Q: What does DFT-LDA give for tetragonal zinc titanium nitride in I$\bar{4}$2d, No. 122 (+3% biaxial strain in the (001) plane)?
A: The calculated smallest direct gap is 2.406 eV.

Q: What does MS1 give for AlB2-type ZrB2 in P6/mmm (+1% biaxial strain in the (10-10) plane, other dimensions held)?
A: The average DOS within approximately ±0.2 eV of the Fermi level is 0.102 states/eV per atom, the strain-induced change in total energy is 3.733 meV atom⁻¹ and the ⟨σ$_{∥}$⟩ (tension positive) is 5.978 GPa.

Task: estimate the HSE06+D3(BJ) result for monoclinic HgSbP in Cm, No. 8 (+1.6% uniaxial strain along [010]).
Answer: average DOS within approximately ±0.2 eV of the Fermi level 0.074 states/eV per atom

Q: What does HSE06 hybrid DFT give for tetragonal SrCdBiF in P4/nmm, No. 129 (-2% uniaxial strain along [110])?
A: The V/N is 24.8 A^3/atom.

Q: What does r2SCAN meta-GGA give for tetragonal W$_{5}$Mo in P4/mmm, No. 123 (on the lattice of Nb5Mo)?
A: The phonon-limited basal-plane resistivity at 300 K is 8.974 μΩ-cm, the e-ph resistivity at 300 K (I ∥ c) is 9.454 μΩ-cm, the λ$_{ep}$ is 0.337 and the electronic MFP λ$_{e}$ (T = 300 K) is 12.10 nm.

Q: What does r2SCAN meta-GGA give for tetragonal BaCoRhGe$_{2}$ in I$\bar{4}$m2, No. 119?
A: The calculated electronic band gap is 0.00 eV.

Task: estimate the HSE06+D3 result for orthorhombic BFCl$_{2}$ in Cmcm, No. 63 (at 6 GPa) (remark: without LO-TO splitting).
Answer: highest phonon wavenumber at q = 0 (without LO–TO splitting) 1275 cm^-1

Q: What does DFT (PBEsol) give for trigonal CsNaZrF$_{6}$ in P312, No. 149 (remark: doubtful)?
A: The electron effective mass is 0.76 m_0.

Q: What does HSE06 hybrid DFT give for CaMg2Ga2N4 in Cm (on the lattice of CaMg2Al2N4)?
A: The calculated electronic band gap is 3.12 eV.

Task: estimate the HSE06+D3(BJ) result for PbMnBr2I2 in C2/m (remark: without LO-TO splitting).
Answer: highest phonon wavenumber at q = 0 (without LO–TO splitting) 168 cm^-1

Task: estimate the PBEsol+D3(BJ) result for trigonal LaPbSbO$_{6}$ in P312, No. 149.
Answer: calculated electronic band gap 2.14 eV

Q: What does DFT (PBEsol) give for tetragonal VGeO$_{4}$ in I$\bar{4}$, No. 82 (-2% uniaxial strain along [001])?
A: The magnetic moment per atom is 0.17 Bohr magnetons per atom.

Q: What does HSE06 hybrid DFT give for orthorhombic TiGe in Cmcm, No. 63 (remark: doubtful: it includes the strain energy of another functional's geometry)?
A: The ΔH$_{f}$ is -0.64 eV atom⁻¹.

Task: estimate the HSE06 hybrid DFT result for tetragonal ScRhAg$_{2}$ in I4/mmm, No. 139.
Answer: calculated electronic band gap 0.00 eV

Task: estimate the HSE06 hybrid DFT result for AgInCl4 in I-4 (remark: doubtful: it relaxed to a cell whose proportions differ from the given one's by over 8%).
Answer: calculated electronic band gap 4.32 eV

Task: estimate the r²SCAN+D3(BJ) result for rhombohedral Sb$_{2}$Se$_{2}$Te in R$\bar{3}$m, No. 166 (at 1.5 GPa).
Answer: unit-cell parameter a 4.081 angstrom, length of lattice vector c 28.77 angstrom, density 6.351 g/cc, avg. NN distance r$_{NN}$ 2.859 angstrom, shortest bond length from Te to its first coordination sphere 3.117 angstrom and largest Te–ligand distance in the first coordination shell 3.117 angstrom
In experiments on Sb2Se2Te (hexagonal, R-3m) at ambient pressure, a = 4.12, c = 29.5 Å (single crystal, approximate, end of single-phase solid solution range).

Q: What does PET-OMAD-S (machine-learned potential) give for monoclinic Ge$_{2}$SnTe$_{3}$S in Cm, No. 8?
A: The ΔH$_{f}$ is -0.13 eV atom⁻¹.

Q: What does TM give for YAgGe2S4 in P2/m?
A: The ΔH$_{f}$ is -0.76 eV atom⁻¹.

Q: What does MACE-MPA-0 (machine-learned potential) give for orthorhombic KCuS in Cmcm, No. 63?
A: The lowest zone-center optical phonon frequency (negative if imaginary) is 55.91 cm^-1.

Q: What does PET-OMat-S (machine-learned potential) give for In2NiRh in Fm-3m, cubic?
A: The ΔH$_{f}$ is -0.21 eV atom⁻¹.

Task: estimate the DFT (PBEsol) result for cubic AgPtAs in F$\bar{4}$3m, No. 216.
Answer: ΔH$_{f}$ 0.05 eV atom⁻¹

Q: What does SCAN give for monoclinic Ag$_{2}$Ga$_{2}$GeO$_{6}$ in C2/m, No. 12?
A: The calculated electronic band gap is 1.30 eV.

Task: estimate the DFT (PBEsol) result for orthorhombic SrSnSSe in Pmm2, No. 25 (remark: without LO-TO splitting).
Answer: highest phonon wavenumber at q = 0 (without LO–TO splitting) 214 cm^-1

Task: estimate the vdW-DF3-opt1 result for YHSeS in Pm.
Answer: electron effective mass 1.03 m_0